{"compound": "Rb₃RuOF₅", "space_group": "I4mm", "method": "r²SCAN", "net moment [μB per atom]": 0.00}
{"compound": "Ca2MgGe2", "space_group": "P4/mbm", "method": "r²SCAN", "mean Bader charge (Ca) [e]": 1.34, "mean Bader charge (Mg) [e]": 1.15, "mean Bader charge (Ge) [e]": -1.91}
{"compound": "LiSr₂AlSi₂", "space_group": "Ibam", "method": "r²SCAN", "states at the Fermi level per eV per atom of its element (Sr 4d)": 0.041, "states at the Fermi level per eV per atom of its element (Al 3p)": 0.016, "states at the Fermi level per eV per atom of its element (Si 3p)": 0.061}
{"compound": "MgTa₆C₃S₆", "space_group": "C2/m", "method": "HSE06", "calculated band gap [eV]": 0.00}
{"compound": "Cs2PdBr2F2", "space_group": "Pmm2", "method": "r2SCAN+rVV10", "distance to the next valence band [eV]": 0.00}
{"compound": "CaHfGe₂O₇", "space_group": "C2", "method": "r²SCAN", "hole mass (at 2° from [10−1]) [m_e]": 1.4, "hole mass (at 18° from [101]) [m_e]": 6.7, "hole mass (along b) [m_e]": 8.9}
{"compound": "CuPd₄Se₈", "space_group": "F4̄3m", "method": "r²SCAN", "wavelength (dip in reflectance) [nm]": 460, "reflectance (dip in reflectance) [%]": 53}
{"compound": "CaY₅Se₆", "space_group": "C2/m", "method": "r²SCAN", "mean Bader basin volume (Ca) [Å³]": 13.3, "mean Bader basin volume (Y) [Å³]": 16.3, "mean Bader basin volume (Se) [Å³]": 32.4}
{"compound": "ordered Hf₀.₅Zr₀.₅TiP", "space_group": "I4mm", "method": "r²SCAN", "electrons per atom (filled shells, Hf 5d)": 3.2, "band centre from the Fermi level (filled shells, Hf 5d) [eV]": -2.66, "electrons per atom (filled shells, Zr 4d)": 3.2, "band centre from the Fermi level (filled shells, Zr 4d) [eV]": -2.52, "electrons per atom (filled shells, Ti 3d)": 3.1, "band centre from the Fermi level (filled shells, Ti 3d) [eV]": -1.61}
{"compound": "Zr5Ga2Sn", "space_group": "I4/mcm", "method": "r²SCAN", "electrons per atom (filled shells, Zr 4d)": 3.0, "band centre from the Fermi level (filled shells, Zr 4d) [eV]": -1.56, "electrons per atom (filled shells, Ga 4s)": 1.1, "band centre from the Fermi level (filled shells, Ga 4s) [eV]": -6.58, "electrons per atom (filled shells, Ga 4p)": 2.5, "band centre from the Fermi level (filled shells, Ga 4p) [eV]": -2.13}
{"compound": "CaZr₂Ir₂", "space_group": "I4/mmm", "method": "r²SCAN", "absorption of a small sphere in water (400 to 700 nm) [μm²/μm³]": 15, "absorption of a small sphere in water (700 to 1350 nm) [μm²/μm³]": 7.6}
{"compound": "ScMoB₃", "space_group": "Cmcm", "method": "r²SCAN", "energy of formation [eV per atom]": -0.76}